DFT results

## HCl + Si(OH)(NH₂)₂(NHSiH₃) reaction yielding SiH₃(NH₂) + SiCl(OH)(NH₂)₂ in water, 1 M undissociated species in pure water, implicit solvent only
r2SCAN-D4/SMD//B3LYP-D4 results
remark: checked against only a few measurements
change in Gibbs energy on reaction at 25 °C: -43.0 kJ/mol

## rhombohedral ZnInGaO₄ (indium gallium zinc oxide) (space group R3m), Cd replacing In
HSE06 results
remark: may be too shallow; the host's gap may be too narrow; not checked against measurements
(+/0) CTL above the VBM: 0.34 eV
(+/0) CTL below the CBM: 2.70 eV
(0/-) CTL above the VBM: 0.66 eV
(0/-) CTL below the CBM: 2.38 eV

## dissociation step *Ti(NH₃)Cl → *TiCl + *NH₃ on the (100) facet of TiN terminated by both N and Ti
r2SCAN+rVV10//rev-vdW-DF2 results
remark: this method puts whole depositions too far uphill
reaction energy with each species adsorbed separately: 0.30 eV

## C_Si defect near the polar-face SiO₂/4H-SiC interface, in 4H-SiC at a depth of 3.8 Å from its C-face (0001̄) interface with SiO₂ (no. 2), 4 C in the site's first shell
r2SCAN results
remark: one site in one model; its depth differs with its charge; the same calculation in HSE06 missed its lab check
U_eff (q = 0): 3.65 eV

## rearranged form of bare monoclinic HfO2(001), after replacing 2.8 O per nm² by 2 F each, removal of one surface atom as HfF4(g), 1.05 nm² cell
rev-vdW-DF2//r2SCAN+rVV10 results
remark: not checked against measurements; an upper bound
ΔE_rem (minimum over sites found, any ligands supplied by the surface): 5.93 eV

## reaction P2* → 2 P* on Al-terminated θ-CuAl2(001)
rev-vdW-DF2 results
remark: not checked against measurements; the surface itself rearranges
reaction energy with each species adsorbed separately: -1.22 eV

## CH₃N(CH₃)CH₂CN(CH₃)CH₃* + O* → CH₃N(CH₂)CH₂CN(CH₃)CH₃* + OH* on Ni(111)
RPBE//rev-vdW-DF2 results
remark: close to its periodic image, so may depend on the cell's size
activation energy relative to the separately adsorbed reactants: 1.61 eV

## InGaZnO₄ (R3m) with [W_In] = 7.7×10²⁰ cm⁻³ (6.25% of all In sites), crystal with Ga and Zn in separate layers, periodic array of neutral dopants, at the undoped r2SCAN lattice, site symmetry 3m, no spin-orbit coupling
LAK on r2SCAN geometries results
remark: the same calculation in HSE06 missed its lab check; its carriers are neither clearly free nor bound
calculated doped-minus-undoped band gap difference using the host-like band edges: 0.015 eV

## wurtzite-phase Ga₀.₇₅Sc₀.₂₅N in which 2.08% vacancies on the cation sublattice are compensated by 2.08% vacancies on the nitrogen sublattice, unstressed, one Ga₃₅Sc₁₂N₄₇ SQS, uniform polarity inversion across the flat-layer hexagonal state
r2SCAN results
P_s = ΔP/2 along the c axis: 112.4 μC/cm²

## H-covered Si(110), reaction H* + H* → H2(g) (recombinative desorption) at two top atoms that surface each other across a trough (Ge-H and Ge-H), 1.25 nm² slab cell
r2SCAN+rVV10 results
transition-state interatomic distance of the H–H bond made in the reaction: 0.77 Å
transition-state interatomic distance of the Ge–H bond broken in the reaction, smaller of two values: 2.49 Å
transition-state interatomic distance of the Ge–H bond broken in the reaction, larger of two values: 2.51 Å
minimum possible magnitude of the imaginary frequency at the saddle point: 266 cm^-1

## monoclinic (P21/c) HfO2 with Ti on 6.25% of the cation sites, clamped to the polar phase's (001) plane at -3% biaxial strain, in its own lowest orientation, one quasi-random Hf30Ti2O64 cell
r2SCAN+rVV10 results
remark: not checked against measurements
one third of the trace of the static dielectric tensor at fixed strain: 17.4
out-of-plane static permittivity at fixed strain, long axis along the film normal and twofold axis in plane: 14.9
direction-averaged optical permittivity: 4.76
minimum principal value of the static relative permittivity tensor at fixed strain: 14.4
intermediate principal value of the clamped static dielectric tensor: 18.3
ε_max^S (static, largest principal value): 19.4

## the reaction PF* → F* + P* on Al/Ir-terminated IrAl(110)
harmonic transition-state theory on optB88-vdW//rev-vdW-DF2 results
remark: the same calculation in rev-vdW-DF2 missed its lab check on barriers; the saddle has no imaginary mode on a rigid slab; the saddle is mainly another motion than the bond's breaking
log10 k_b (s⁻¹ per site, unit coverages) at 300 °C: 10.5

## wurtzite aluminum nitride, pair made of O replacing N and a vacant Al site, charge +1, spin 3/2, about Cs symmetry, nucleus: Al with 4 N at 1.88 to 1.90 Å, 1.9 Å from the atom with the most spin, mean of 2 alike
DD-PBE0 on HSE06 geometries results
remark: a state with opposed spins is lower; the ground state is unsure; the isotropic part lacks core polarization
isotropic ²⁷Al HFCC: -8.72 MHz
²⁷Al anisotropic hyperfine constant b (A∥ = a + 2b): 0.44 MHz

## rock-salt Ga₀.₇₅Sc₀.₂₅N doped with 4.17 at.% La (cation basis), cell and ions relaxed to zero stress, single Ga₃₄Sc₁₂La₂N₄₈ SQS cell
PBEsol results
remark: not checked against measurements
unit-cell dimension a: 4.429 Å

## SiMe3(NHSiMe3) adsorbed on bare InP(110), coverage 0.68 per nm², intact
r2SCAN+rVV10 results
deformation energy of the surface: 0.27 eV
adsorbate deformation energy: 0.52 eV
E_int between the deformed adsorbate and surface: -1.81 eV
nonlocal correlation contribution to the adsorption energy (dispersion): -0.62 eV

## a single W adatom on Ir(100)
PBEsol results
remark: the same calculation in r2SCAN+rVV10 missed its lab check on barriers
hopping barrier along the easiest diffusion direction: 1.690 eV
activation energy for adatom exchange with a surface atom: 1.100 eV